| formula | system | functional | average volume per atom [Å³ per atom] |
|---|---|---|---|
| murdochite-type Mg6MnO8 | +1% uniaxial strain along [001] | BEEF-vdW | 10.2 |